{"formula": "Ti2Pt2In", "case": "(100)-oriented slab, about 7 Å thick (on the ordered crystal's own axes), with Cu for the outermost Pt", "xc": "r²SCAN", "remark": "doubtful", "work function [eV]": 4.00}
{"formula": "Ti5Pt3", "sg": "P-4m2", "case": "cobalt on the platinum site (12-fold site), 1 in 12", "xc": "HSE12", "density of states within about 0.4 eV of the Fermi level [states/eV per atom]": 0.441}
{"formula": "Y4Au3Zn", "sg": "P4/mmm", "case": "neutral zinc vacancy, 32-atom cell, from the pure elements", "xc": "PET-MAD-S 1.6 (machine-learned potential)", "formation energy [eV]": 1.31}
{"formula": "Cd4PdPtCu6", "sg": "R-3m", "xc": "PBEsol", "volume [Å³ per atom]": 14.9}
{"formula": "Ca2ZnNBi", "sg": "P4/mmm", "xc": "r²SCAN", "theoretical band gap [eV]": 0.00}
{"formula": "Zr7In", "sg": "Fm-3m", "case": "neutral zirconium vacancy (next to 2 In and 10 Zr), 32-atom cell, In-rich", "xc": "HSE06", "remark": "doubtful: it includes the strain energy of another functional's geometry", "formation energy [eV]": 2.10}
{"formula": "cubic rubidium hexaiodopalladate", "xc": "HSE06", "theoretical smallest direct gap [eV]": 0.598}
{"formula": "Zr2V3Ir", "sg": "P63/mmc", "case": "hafnium on the zirconium site, 25% Hf", "xc": "TM", "density of states within about 0.4 eV of the Fermi level [states/eV per atom]": 1.007}
{"formula": "TlHF2", "sg": "I4/mcm", "xc": "PBEsol", "electron effective mass [electron masses]": 0.35}
{"formula": "half-Heusler TiNiGe", "xc": "MS-PBEl", "volume [Å³ per atom]": 14.8}
{"formula": "HfPd", "sg": "Cmcm", "case": "platinum on the palladium site, 1 in 12", "xc": "HSE06", "density of states within about 0.4 eV of the Fermi level [states/eV per atom]": 0.452}
{"formula": "Co3Ni", "sg": "Pmmn", "case": "(1 0 0) facet, 4.0 Å film", "xc": "LDA", "density of states within about 0.2 eV of the Fermi level [states/eV per atom]": 0.965, "spin polarisation near the Fermi level [%]": -66.91, "largest spin moment on one atom [μB]": 1.801}
{"formula": "La2ScTe2S2", "sg": "I4/mmm", "case": "(1 0 0) facet, 4.8 Å film", "xc": "HSE06", "theoretical band gap [eV]": 0.00}
{"formula": "La2FePdO6", "sg": "R-3", "case": "(11-20) surface, 5.6 Å film", "xc": "r²SCAN+rVV10", "remark": "not the ground state", "largest spin moment on one atom [μB]": 3.042}
{"formula": "LaAgSb2", "sg": "P4/nmm", "case": "(1 0 0) facet, 6.6 Å film", "xc": "PBEsol", "remark": "doubtful", "density of states within about 0.2 eV of the Fermi level [states/eV per atom]": 0.593}
{"formula": "Mn4Co8Sn3Pb", "sg": "Pm-3m", "xc": "PBEsol", "density [g/cm³]": 10.00, "mean distance to the nearest neighbour [Å]": 2.549, "lattice constant a [Å]": 5.927, "mean distance from Sn to its 8 nearest neighbours [Å]": 2.555, "mean distance from Pb to its 8 nearest neighbours [Å]": 2.601}